Calculated properties

Calculations on V_Si (q = 0) (next to 2 Si and 8 W) in tungsten nickel silicide W₉NiSi₆ (C2) (32-atom cell) with DFT (r2SCAN) yield a mean outward shift of the defect site's first shell of neighbours of -0.044 Å and a largest shift of a host atom of 0.100 Å.
With SevenNet-0 (machine-learned potential), we obtain for La₅ZnPb₃ intermetallic (P6₃/mcm) a volume of 32.5 Å³/atom.
With DFT (r2SCAN), we obtain for a (010) slab of SrRh₂Bi₂ intermetallic (P2₁/m) (9.5 Å film) a mean distance to the nearest neighbour of 2.750 Å, a distance between the film's outermost nuclei of 7.669 Å and a shortest distance between two atoms of 2.604 Å.
With HISS, we obtain for YPo (Fm3̄m) a theoretical band gap of 0.00 eV.